{"formula": "clean Ru(0001) surface", "case": "reaction Hf(MeCp)2Me(OMe) → C14H19HfO* + H* (by C-H scission; Hf(MeCp)2Me(OMe) = methoxo(methyl)bis(methylcyclopentadienyl)hafnium) at a full inhibitor layer of butanal (bound by butanal → C4H7O* + ½ H2; 3.8 per nm²), 10 Pa gas pressure, 1.57 nm² cell", "xc": "transition-state theory on r2SCAN+rVV10", "remark": "not checked against measurements; a product has no bond to the surface, and might desorb; the inhibitors move aside, over an unknown barrier; with estimated vibrations", "log10 of the reverse rate constant in s⁻¹ (250 °C)": 10.2}
{"formula": "hydroxylated monoclinic ZrO2(-111), with 4.5 bridging OH per nm²", "case": "reaction O-H* + SiMe3(NMe2) → O-SiMe3* + HNMe2 (SiMe3(NMe2) = (dimethylamino)trimethylsilane), 1.33 nm² cell, gas at 10 Pa", "xc": "transition-state theory on rev-vdW-DF2//r2SCAN+rVV10", "remark": "this method missed its lab check on sticking probabilities", "log10 of the reverse rate constant in s⁻¹ (250 °C)": -0.8, "log10 of the reaction probability per collision (250 °C)": -7.0}
{"formula": "Cu₂O(100) model of the Cu native oxide, with 5.6 bridging OH sites per nm²", "case": "reaction [C2H5O]* + MoCl5 → Cl* + [C2H5O]MoCl4 at a full inhibitor layer of ethanol (bound by EtOH + OH* → C2H5O* + H2O; 5.6 per nm²), less one molecule per cell,, 10 Pa gas pressure, 1.43 nm² cell", "xc": "transition-state theory on rev-vdW-DF2//r2SCAN+rVV10", "remark": "not checked against measurements; from a constrained structure, not a true saddle; in the adsorbed product the ligand only bridges to the surface; other bonds change too; with estimated vibrations", "log10 of the reverse rate constant in s⁻¹ (400 °C)": 6.8}
{"formula": "clean W(110) surface", "case": "reaction Mo(CO)6 → Mo(CO)5* + CO* at a full inhibitor layer of butyltrihydroxysilane (bound by Si(nBu)(OH)3 → SiC4H11O3* + ½ H2; 5.4 per nm²), less one molecule per cell,, 10 Pa gas pressure, 1.48 nm² cell", "xc": "transition-state theory on optB88-vdW//r2SCAN+rVV10", "remark": "not checked against measurements; from a constrained structure, not a true saddle; other bonds change too; the inhibitors move aside, over an unknown barrier; the reference layer relaxed to a lower form; with estimated vibrations", "log10 of the reverse rate constant in s⁻¹ (250 °C)": 5.0}
{"formula": "amorphous HfO₂ with 6.7 OH/nm²", "case": "reaction O-H* + WF6 → O-WF5* + HF, 10 Pa gas pressure, 1.19 nm² cell", "xc": "transition-state theory on HSE06-D3(BJ)//r2SCAN+rVV10", "remark": "r2SCAN+rVV10 missed its lab check on sticking probabilities; a higher saddle may lie on the way; a lower path may exist; one patch of a glass that a learned potential made", "log10 of the reverse rate constant in s⁻¹ (250 °C)": 6.5, "log10 of the reaction probability per collision (250 °C)": 0.0}
{"formula": "clean Mo(110) surface", "case": "reaction MoO2(acac)2 → C10H13MoO6* + H* (by C-H scission; MoO2(acac)2 = bis(acetylacetonato)dioxomolybdenum) at a full inhibitor layer of acetic acid (bound by AcOH → C2H3O* + O* + ½ H2; 3.9 per nm²), less one molecule per cell,, 10 Pa gas pressure, 1.54 nm² cell", "xc": "transition-state theory on r2SCAN+rVV10", "remark": "not checked against measurements; no path to this product was searched; with estimated vibrations", "log10 of the reverse rate constant in s⁻¹ (250 °C)": 5.8}
{"formula": "amorphous Al₂O₃ with 7.2 OH/nm²", "case": "reaction OH* + BuCCH → C6H9* + H2O (BuCCH = 1-hexyne), 10 Pa gas pressure, 1.11 nm² cell", "xc": "transition-state theory on HSE06-D3(BJ)//r2SCAN+rVV10", "remark": "r2SCAN+rVV10 missed its lab check on sticking probabilities; one patch of a glass that a learned potential made; the slab has a lower form", "log10 of the reverse rate constant in s⁻¹ (250 °C)": 11.1, "log10 of the reaction probability per collision (250 °C)": -12.8}
{"formula": "clean TiN(100)", "case": "reaction [C2H3O2]* + HfCl4 → Cl* + [C2H3O2]HfCl3* at a full inhibitor layer of acetic acid (bound by AcOH → C2H3O2* + ½ H2; 5.6 per nm²), 10 Pa gas pressure, 1.78 nm² cell", "xc": "transition-state theory on r2SCAN+rVV10", "remark": "not checked against measurements; from a constrained structure, not a true saddle; in the adsorbed product the ligand only bridges to the surface; other bonds change too; with estimated vibrations", "log10 of the reverse rate constant in s⁻¹ (250 °C)": -4.8}